{"compound": "HfTiO4", "space_group": "I41md", "system": "+2.25% biaxial strain in the (001) plane", "method": "DFT-LDA", "average volume per atom [Å^3/atom]": 11.4}
{"compound": "tetragonal K2SnCl6", "space_group": "P4/mnc, #128", "system": "uniaxial strain ∥ [001]: +1.5%", "method": "GGA-PBE", "me* [m0]": 0.72}
{"compound": "Sr3AlAs3", "space_group": "Cmce, #64", "system": "uniaxial strain ∥ [100]: -3%", "method": "GGA-PBE", "me* [m0]": 0.49}
{"compound": "ZrSi5N8", "space_group": "I-4, #82", "method": "PET-MAD-S 1.6 (machine-learned potential)", "average volume per atom [Å^3/atom]": 10.5}
{"compound": "NaCrN2", "space_group": "I-42d", "system": "-0.8% biaxial strain in the (001) plane", "method": "GGA-PBE", "unit-cell parameter a [Å]": 5.078, "c lattice constant [Å]": 8.336, "mass density [g/cm^3]": 3.183, "nearest-neighbor distance averaged over all atoms [Å]": 1.953, "shortest Cr–neighbor distance in the first coordination shell [Å]": 1.776, "longest Cr bond length in the first coordination shell [Å]": 1.776}
{"compound": "SnGe2Si2", "space_group": "R3m, #160", "method": "PET-OMat-S (machine-learned potential)", "lowest optical phonon frequency at Γ (imaginary shown as negative) [cm-1]": 43.43}
{"compound": "GeSi11", "space_group": "Cm, #8", "system": "+3.6% biaxial strain in (001), no Poisson relaxation", "method": "GFN1-xTB (tight binding)", "harmonic mean of the directional hole effective masses [m0]": 0.293, "strain energy Es [meV/atom]": 29.71, "mean in-plane stress (negative in compression) [GPa]": 5.224}
{"compound": "NiCl2", "space_group": "P-3m1, #164", "method": "MACE-MPA-0 (machine-learned potential)", "remark": "doubtful: it includes the strain energy of another functional's geometry", "relative total energy (R-3m phase taken as zero) [meV/atom]": 7.38}
{"compound": "Nb6AsP5", "space_group": "Imm2, #44", "method": "GGA-PBEsol", "average volume per atom [Å^3/atom]": 15.8}
{"compound": "HfTe2", "system": "sheet", "method": "PET-MAD-S 1.6 (machine-learned potential)", "average in-plane Young's modulus of the sheet [N/m]": 46.09}
{"compound": "HfZr", "space_group": "P-6m2, #187", "system": "+3% biaxial strain in (0001), no Poisson relaxation", "method": "PET-OMat-S (machine-learned potential)", "lowest optical phonon frequency at Γ (imaginary shown as negative) [cm-1]": 79.22}
{"compound": "Ag3AuCu2Sn2", "space_group": "Amm2, #38", "system": "-0.75% equibiaxial strain in (001)", "method": "PET-OMat-S (machine-learned potential)", "average volume per atom [Å^3/atom]": 17.9}
{"compound": "In4Al2P3Sb3", "space_group": "P3m1, #156", "method": "PET-OMat-S (machine-learned potential)", "polycrystalline shear modulus in the Voigt-Reuss-Hill approximation [GPa]": 26.61, "Young's modulus (Voigt–Reuss–Hill average) [GPa]": 67.69, "C11 [GPa]": 87.97, "C12 [GPa]": 31.43, "C13 [GPa]": 26.50, "C33 [GPa]": 100.9}
{"compound": "trigonal GeSb4Te7", "method": "r2SCAN+rVV10", "unit-cell parameter a [Å]": 4.275, "c lattice constant [Å]": 24.10, "mass density [g/cm^3]": 6.326, "nearest-neighbor distance averaged over all atoms [Å]": 3.010, "shortest Sb–neighbor distance in the first coordination shell [Å]": 2.998, "longest Sb bond length in the first coordination shell [Å]": 3.178, "expt.": "a = 4.21, c = 23.65 Å (hexagonal), density 6.503 g/cm³ (trigonal, calculated from lattice parameters)"}
{"compound": "Fe3CoNi2", "space_group": "P4/mmm, #123", "system": "+1% equibiaxial strain in (001)", "method": "SevenNet-0 (machine-learned potential)", "average volume per atom [Å^3/atom]": 11.4}
{"compound": "Ba3SrO2Br4", "space_group": "Cm", "method": "DFT-LDA", "computed Eg [eV]": 3.07}
{"compound": "Ru2Nb3N5", "space_group": "R-3m, #166", "method": "GGA-PBE", "average volume per atom [Å^3/atom]": 10.4}
{"compound": "Ba3SrSi8", "space_group": "Cmmm", "system": "-1.6% biaxial strain in the (001) plane", "method": "GGA-PBEsol", "unit-cell parameter a [Å]": 8.195, "b-axis lattice constant [Å]": 9.657, "c lattice constant [Å]": 7.186, "mass density [g/cm^3]": 4.230, "nearest-neighbor distance averaged over all atoms [Å]": 2.707, "shortest Sr–neighbor distance in the first coordination shell [Å]": 3.373}
{"compound": "cubic Rb2SiF6", "method": "r²SCAN", "static dielectric constant ε0": 4.7}
{"compound": "Ge3Sb2Se3Te3", "space_group": "C2/m", "method": "SevenNet-l3i5 (machine-learned potential)", "average volume per atom [Å^3/atom]": 28.0}
{"compound": "Al2AsSb", "space_group": "R3m, #160", "system": "+2% biaxial strain in (11-20), no Poisson relaxation", "method": "PBE0", "computed min. direct gap [eV]": 1.456}
{"compound": "bcc Cr", "method": "GGA-PBEsol", "C44 [GPa]": 101.4, "free-carrier plasma energy averaged over all directions [eV]": 7.373, "product of resistivity and electron mean free path, averaged over directions [10⁻¹⁶ Ω m²]": 5.674, "Poisson's ratio (Hill)": 0.301, "polycrystalline longitudinal elastic wave velocity vl [km/s]": 7.676, "aggregate shear-wave velocity VS [km/s]": 4.093, "expt.": "C44 99 GPa (bcc, 298 K), Poisson's ratio 0.209 (polycrystal), longitudinal speed of sound 6850 m/s (A2 (bcc), 323 K), transverse speed of sound 4.076 km/s (cubic, 0 K)"}
{"compound": "ZrPtS4", "space_group": "P2/m, #10", "method": "MACE-MPA-0+D3(BJ) (machine-learned potential)", "lowest optical phonon frequency at Γ (imaginary shown as negative) [cm-1]": -58.85}
{"compound": "InAl3O6", "space_group": "Cm, #8", "method": "MACE-MPA-0 (machine-learned potential)", "formation energy per atom [eV per atom]": -2.66}
{"compound": "Ga4PAs3", "space_group": "Amm2, #38", "method": "GGA-PBEsol", "lowest optical phonon frequency at Γ (imaginary shown as negative) [cm-1]": 60.21}
{"compound": "RbNi4In6", "space_group": "P-6m2, #187", "method": "r²SCAN", "mass density [g/cm^3]": 7.735, "nearest-neighbor distance averaged over all atoms [Å]": 2.695, "unit-cell parameter a [Å]": 7.596, "c lattice constant [Å]": 4.336, "mean first-shell distance at the Ni site [Å]": 2.694}
{"compound": "In4S5Se", "space_group": "C2, #5", "system": "+0.8% equibiaxial strain in (010)", "method": "GGA-PBEsol", "computed Eg [eV]": 0.00}
{"compound": "ZnSiO3", "space_group": "C2/m, #12", "system": "uniaxial strain ∥ [010]: +3%", "method": "GGA-PBE", "strain energy Es [meV/atom]": 7.083, "axial stress under uniaxial loading (tensile positive) [GPa]": 7.492}
{"compound": "HfZrO4", "space_group": "Pc, #7", "system": "uniaxial strain ∥ [010]: +1.6%", "method": "MACE-MPA-0 (machine-learned potential)", "average volume per atom [Å^3/atom]": 11.6}
{"compound": "Zr3TiO6Se2", "space_group": "Pm, #6", "system": "at p = 3 GPa", "method": "GGA-PBE", "computed min. direct gap [eV]": 1.056}
{"compound": "MgGd", "space_group": "Pm-3m, #221", "system": "in the MgSc lattice", "method": "GGA-PBEsol", "compression modulus [GPa]": 71}
{"compound": "TiO2", "space_group": "P42/nmc, #137", "method": "HSE", "computed min. direct gap [eV]": 4.055, "expt.": "TiO2 (anatase, I41/amd): smallest direct gap 3.5 eV"}